Within r²SCAN+rVV10, cation–anion co-doped tetragonal HfO$_2$ (P42/nmc) with Sc on 3.12% of cation sites and F on 1.56% of anion sites (zero external stress, random alloy modelled by one Hf$_{31}$ScO$_{63}$F SQS) is found to have an effective coordination number of Sc of 6.1, a mean bond length of Sc of 2.119 Å, an effective coordination number of Hf of 6.6, a mean bond length of Hf of 2.138 Å, an effective coordination number of O of 3.3 and a mean bond length of O of 2.137 Å. Within r²SCAN+rVV10, H$_{\mathrm{i}}$ in GeAsSe (Pnna) is found to have a distance from the H atom to its nearest neighbour, As (charge +1) of 1.50 Å and a distance from the H atom to its nearest neighbour, As (charge -1) of 1.57 Å.